DFT results

[PBEsol ΔSCF on r2SCAN+rVV10 geometries] clean (010) face of orthorhombic NiSi (Pnma, shortest axis b), surface Ni atom (bonded to 4 Si, and to I of the adsorbate; 0.1 Å above the adsorbate-free surface's top heavy atom) beside reacted SiH2I2 (split into SiH2 (on Ni and Si), I (on Ni) and I (on Si)), coverage 0.89 per nm² (remark: its lab check passed, but had no case like this; the thin slab distorts; the surface is metastable, as it has a lower form; other products may be lower): Ni 2p3/2 chemical shift referenced to the substrate's own Ni 2p3/2 line = -0.80 eV
[r2SCAN+rVV10] phosphosilicate glass with one P to eight Si (modelled as Si32P4O74), reaction P=O + NH3 → P(NH2)-OH of one molecule with one P=O bond, at one 1.45 Å bond picked for a low transition state and for a low product, with the attacked P bonded to 4 O, and the double bond's O to 1 P, with the molecule beside it, before it reacts (remark: the glass is a bond-switching model; other bonds change too): distance from the attacked P to the double bond's O = 1.45 Å, internuclear distance r between the attacked phosphorus and the nitrogen of the attacking molecule = 3.61 Å, distance of the transferred hydrogen atom from the molecule's nitrogen atom = 1.03 Å, distance from the double bond's O to the transferred H = 1.91 Å